First-principles data

Q: What does HSE06 give for Cd2 Sb2 Yb1 (space group P-3m1, #164) (remark: 4f levels left out)?
A: The calculated largest Eg near the Fermi energy is 0.706 eV and the calculated energy of the lowest unoccupied state relative to the highest occupied state is 0.706 eV.

Task: estimate the r²SCAN result for In substituting for Si in B20 NiSi (space group P213) (1 in 16).
Answer: substitutional energy 0.84 eV